Computed values

With PW91, we obtain for AlAs5Ga2In2 (010) (Cm) (8.2 Å thick) an ionisation energy of 5.0 eV.
With rev-vdW-DF2, we obtain for a two-dimensional crystal of BSb (Fmm2) (number of layers: 2) (remark: doubtful: the cell's symmetry or starting geometry may have kept it from a lower structure) a thickness d from the bottommost to the topmost atom of 3.985 Å and a mean interlayer spacing ⟨d⟩ of 3.983 Å.
Calculations on the (10-11) surface of Fe2Ni3 (R-3m) (8.5 Å film) with EAM (force field) yield an E_surf of 1.9 J/m².
With LDA, we obtain for AlGa4N3P2 (11-20) (R3m) (6.8 Å thick) an ionisation energy of 5.5 eV.
With LDA, we obtain for AlInN5Sc3 (I4mm) a lattice parameter a of 3.119 Å, a lattice parameter c of 22.02 Å, a density ρ of 5.374 g/cc, a mean distance to the closest neighbouring atom of 2.112 Å and a minimum interatomic distance of 2.007 Å.
Calculations on neutral H_i in AlCu2GaO4 (C2/m) (+2.4% biaxial (10-10) strain, 32-atom supercell, elemental reference states) with SevenNet-0+D3(BJ) (machine-learned potential) yield a formation enthalpy of 0.6 eV.
With GGA-PBEsol, we obtain for Cd4LaNaP4 (100) (P2/m) (21.0 Å thick) a theoretical direct band gap of 0.848 eV.
With LDA, we obtain for Cl substituting for P in NbAsP (C2/m) (1 in 12) (remark: doubtful: it includes the strain energy of another functional's geometry) an energy of substitution of 0.4 eV.
With LDA, we obtain for a neutral Cu interstitial in GaAl6As5Sb2 (Cm) (42-atom cell, from the pure elements) a formation enthalpy of 1.5 eV.
With PBE+D3(BJ), we obtain for Bi4S3Te3 (C2/m) a ΔEf of -0.3 eV atom⁻¹.
Calculations on Zn_Ga in a sheet of GaInSSe (substitution level 1/9) with GGA-PBE (remark: doubtful) yield an ionisation energy of 5.9 eV.
Calculations on S_O in a sheet of ClH3O (substitution level 1/4) with GGA-PBE (remark: doubtful) yield an ionisation energy of 7.8 eV.
With LDA, we obtain for In (I4/mmm) a near-Fermi-level density of states (DOS, window half-width ≈ 0.4 eV) of 0.438 states/eV per atom.
With LDA, we obtain for S_N (site 4 of 4) in α-N4Si3 (substitution level 1/16) (remark: doubtful: it includes the strain energy of another functional's geometry) an energy of substitution of 5.1 eV.
Calculations on Li2ScBiS4 (C2/m) with GGA-PBE (remark: without LO-TO splitting) yield an ω_max(Γ) of 306 cm⁻¹.
Calculations on AlGaN2 (11-20) (R3m) (9.4 Å thick) with PET-OMat-S (machine-learned potential) yield an E_surf of 2.0 J/m².